Calculations on a (0001)-oriented Mg surface (No. 166) (film thickness 13.0 Å) with DFT-PBE (remark: doubtful: it includes the strain energy of another functional's geometry) yield a surface energy per unit area of 0.54 J m⁻². In experiments on Mg (P63/mmc), the mean surface energy is 0.79 J/m².

With DFT-PBEsol, we obtain for a (001)-oriented anatase-type ZrO2 surface (film thickness 13.5 Å) (remark: doubtful: it includes the strain energy of another functional's geometry) a surface energy per unit area of 1.25 J m⁻². As measured, ZrO2 (monoclinic, P21/c) has a mean surface energy of 2.9 J/m² (surface enthalpy, hydrated surface, averaged over facets, calorimetry on nanoparticles).

Calculations on a (111)-oriented Rh surface (film thickness 4.4 Å) with DFT-PBEsol (remark: doubtful: it includes the strain energy of another functional's geometry) yield a surface energy per unit area of 2.42 J m⁻².

With revPBE+D3(BJ), we obtain for the (010) surface of AlGa5P6 (Cm) (11.7 Å film) (remark: doubtful: it includes the strain energy of another functional's geometry) a surface energy per unit area of 1.11 J m⁻².